DFT results

We ran harmonic transition-state theory on RPBE//rev-vdW-DF2 on the Langmuir–Hinshelwood step N(CH3)2* + CH3OH* → HN(CH3)2* + CH3O* on W(110) and found that its log10 of the forward rate coefficient in s⁻¹ per surface site at 200 °C, for unit coverages of the reactants is 8.4, its log10 of the forward rate coefficient in s⁻¹ per surface site at 300 °C, for unit coverages of the reactants is 9.1, its log10 of the forward rate coefficient in s⁻¹ per surface site at 400 °C, for unit coverages of the reactants is 9.7 and its log10 of the backward rate constant in site⁻¹ s⁻¹ at 300 °C and unit coverages is 3.9. When gaseous ZrMeCl (name: chloro(methyl)zirconium) is calculated with CCSD(T)//ωB97X-D3(BJ) (remark: not checked against measurements; a ground state's spin is unsure; not a one-electron transition, so may not be a spectrum's first strong band), the vertical IP is 6.92 eV.